Compound  Space group  Case  Method  Remark  Result
trigonal Li3CaSi8  P-3m1, No. 164  -  r²SCAN, for the best-conducting or the mean polarisation  above a zero of ε1 at 1.22 eV that is too damped to count  first plasmon energy E_p (best-conducting or mean polarisation) 15.21 eV
orthorhombic Mo2C8O2NCl4  Amm2, No. 38  wavelength: 633, thickness: 10  PBEsol, for the best-conducting or the mean polarisation  -  first plasmon energy E_p (best-conducting or mean polarisation) 2.35 eV
Li3MgHf8Zr4N16  I4/mmm  wavelength: 633, thickness: 10  PBEsol, for the best-conducting or the mean polarisation  -  first plasmon energy E_p (best-conducting or mean polarisation) 1.80 eV
tetragonal Ba4TiTa3O12  P4/mmm, No. 123  -  r²SCAN, for the best-conducting or the mean polarisation  -  first plasmon energy E_p (best-conducting or mean polarisation) 1.94 eV
orthorhombic CuAl3  Cmcm, No. 63  -  r²SCAN, for the best-conducting or the mean polarisation  -  first plasmon energy E_p (best-conducting or mean polarisation) 16.05 eV
monoclinic La2Nb12W3O37  C2/m, No. 12  wavelength: 633, thickness: 10  PBEsol, for the best-conducting or the mean polarisation  -  first plasmon energy E_p (best-conducting or mean polarisation) 1.77 eV
cubic LiNiGa2  Fm-3m, No. 225  -  r²SCAN+rVV10, for the best-conducting or the mean polarisation  above a zero of ε1 at 1.76 eV that is too damped to count  first plasmon energy E_p (best-conducting or mean polarisation) 14.38 eV
cubic TiTaRe2  Fm-3m, No. 225  -  r²SCAN, for the best-conducting or the mean polarisation  above a zero of ε1 at 1.63 eV that is too damped to count  first plasmon energy E_p (best-conducting or mean polarisation) 15.64 eV
cubic Li2PdSn  F-43m, No. 216  -  r²SCAN, for the best-conducting or the mean polarisation  above a zero of ε1 at 2.80 eV that is too damped to count  first plasmon energy E_p (best-conducting or mean polarisation) 13.09 eV
hexagonal SrZn5  P6/mmm, No. 191  -  r²SCAN, for the best-conducting or the mean polarisation  above a zero of ε1 at 1.42 eV that is too damped to count  first plasmon energy E_p (best-conducting or mean polarisation) 11.57 eV
CaMg3Co2H12  P-4m2  wavelength: 555, thickness: 200  r²SCAN, for the best-conducting or the mean polarisation  above a zero of ε1 at 0.67 eV that is too damped to count  first plasmon energy E_p (best-conducting or mean polarisation) 17.34 eV
triclinic Sr4NiIn  P-1, No. 2  wavelength: 633, thickness: 10  r²SCAN, for the best-conducting or the mean polarisation  -  first plasmon energy E_p (best-conducting or mean polarisation) 9.32 eV
Mg3TiO3N  P4/mmm  -  r²SCAN, for the best-conducting or the mean polarisation  -  first plasmon energy E_p (best-conducting or mean polarisation) 1.98 eV
Sr2TiWN4  P4mm  -  r²SCAN, for the best-conducting or the mean polarisation  -  first plasmon energy E_p (best-conducting or mean polarisation) 2.41 eV
monoclinic Bi4In8Ga4O21  Cm, No. 8  wavelength: 633, thickness: 10  PBEsol, for the best-conducting or the mean polarisation  -  first plasmon energy E_p (best-conducting or mean polarisation) 1.74 eV; threshold energy for interband transitions to give ε″ = 1 (most conductive or averaged polarisation) 1.93 eV
trigonal InGaHf2N2Cl2  P-3, No. 147  wavelength: 633, thickness: 10  r²SCAN+rVV10, for the best-conducting or the mean polarisation  -  first plasmon energy E_p (best-conducting or mean polarisation) 3.34 eV